Task: estimate the optB86b-vdW result for trigonal Hf2ZrCN2 in P3m1.
Answer: DOS near E_F (about ±0.2 eV) 0.274 states/eV per atom

Q: What does vdW-DF2 give for YFe2Zn in R3m?
A: The DOS near E_F (about ±0.2 eV) is 0.660 states/eV per atom, the mean magnitude of the group velocity on the Fermi surface is 2.368 10⁵ m/s, the degree of spin polarisation around E_F is -17.60 % and the highest spin magnetic moment among all atomic sites is 1.489 μB.

Q: What does r2SCAN+rVV10 give for cubic LaNi2 in Fd-3m (on the lattice of LaRh2)?
A: The DOS near E_F (about ±0.2 eV) is 0.567 states/eV per atom and the highest spin magnetic moment among all atomic sites is 0.000 μB.

Task: estimate the r²SCAN result for trigonal HfV3C2N2 in P3m1 (on the lattice of HfTa3C2N2).
Answer: DOS near E_F (about ±0.2 eV) 0.492 states/eV per atom, degree of spin polarisation around E_F 36.80 % and highest spin magnetic moment among all atomic sites 1.203 μB